| Crystal | System | Functional | Remark | Isotropic HFCC of magnesium-25 [MHz] | b(²⁵Mg) = (A∥ − a)/2 [MHz] |
|---|---|---|---|---|---|
| MgO (magnesium monoxide) | Na-for-Mg substitution neighboring a H interstitial, charge -1, spin 1/2, about C3v symmetry, nucleus: Mg with 6 O at 1.98 to 2.12 Å, 3.53 Å from the atom with the most spin, mean of 3 alike | DFT-HSE06 | this charge is never the stable one; the isotropic part lacks core polarization | -0.93 | -0.18 |